First-principles data

SrPd3Au2 (P6/mmm), neutral Sr vacancy, 36-atom cell, from the pure elements; HSE (remark: doubtful: it includes the strain energy of another functional's geometry); formation enthalpy 4.66 eV
rhombohedral Ta6Al7 (10-11) (R-3m, #166), slab thickness = 4.4 Å; GGA-PBEsol; specific surface energy 2.23 J m-2
MgLa2FeSeS5 (P1); GGA-PBEsol; avg. distance from Se to its 2 NNs 2.543 Å
Ti2S3 (R-3), Co substituting for Ti (site 2 of 3), 1 in 12; r²SCAN+rVV10 (remark: doubtful); total magnetic moment per cell 1.545 Bohr magnetons
orthorhombic Sr3Ag9Zn2 (Immm, #71), strontium-site calcium (Ca_Sr) (16-fold site), dopant: Ca, 16.7%; r²SCAN; lattice parameter along the a axis 4.672 Å; b lattice parameter 10.02 Å; unit-cell parameter c 13.23 Å; average nearest-neighbor distance at the 16-coordinate dopant site 3.466 Å; lattice volume change on a per-atom basis -0.838 %
BaSrZrTaO6 (F-43m); LDA; density of states N(E) averaged over approximately EF ± 0.4 eV 0.189 states/eV per atom
tetragonal RuRh4 (001) (I4/m, #87), slab thickness = 3.8 Å; r²SCAN; vacuum work function 5.13 eV
W2IrPt (P4/mmm), (110) surface, 9.6 Å film; GGA-PBEsol; specific surface energy 3.48 J m-2
Li4OBr2 (I4/mmm), (100) surface, 3.9 Å film; r²SCAN; specific surface energy 0.38 J m-2
trigonal WMoCuAl9 (P312, #149), aluminum-site tin (Sn_Al) (site 4 of 4), 1 of 27 replaced; PET-MAD-S 1.6 (machine-learned potential); ΔE_sub 0.95 eV
MgH2OCl2 (Pnma), (100) surface, 13.2 Å film; GGA-PBEsol; electron affinity (EA) 2.32 eV
cubic inverse perovskite Ba3SnN, neutral native tin interstitial (Sn_i), 40 atoms per supercell; HLE17; density of states N(E) averaged over approximately EF ± 0.4 eV 0.867 states/eV per atom